{"compound": "In0.5Ga0.5Se", "space_group": "P63/mmc", "system": "random alloy", "method": "r2SCAN+rVV10", "atomic volume [Å^3/atom]": 27.1}
{"compound": "zinc-blende InP", "system": "nearest-neighbor V_In–C_P pair", "method": "HSE06 hybrid DFT", "remark": "C_P–v_In(+1) can rearrange into a lower defect; C_P–v_In can rearrange into a lower defect; v_In(0) can rearrange into a lower defect; the host may rearrange around v_In(0); v_In can rearrange into a lower defect", "E_b (isolated defects minus complex) for (C_P–V_In)⁺ formed from C_P⁻ + V_In⁰ + 2 h⁺ [eV]": 2.43}